PBEsol, for the best-conducting or the mean polarisation gives ScAlB<sub>4</sub> [P6/mmm] (wavelength: 555, thickness: 10) an energy of the lowest plasmon for the best-conducting or the mean polarisation of 1.95 eV.
r²SCAN+rVV10, for the best-conducting or the mean polarisation gives YReC [P4<sub>2</sub>/mmc] an energy of the lowest plasmon for the best-conducting or the mean polarisation of 17.89 eV.
r²SCAN+rVV10, for the best-conducting or the mean polarisation gives Li2SnBi [Fm-3m] an energy of the lowest plasmon for the best-conducting or the mean polarisation of 3.82 eV.
r²SCAN, for the best-conducting or the mean polarisation predicts that beta-pyrochlore CsW<sub>2</sub>O<sub>6</sub> (remark: above a zero of ε1 at 0.50 eV that is too damped to count) has an energy of the lowest plasmon for the best-conducting or the mean polarisation of 5.68 eV.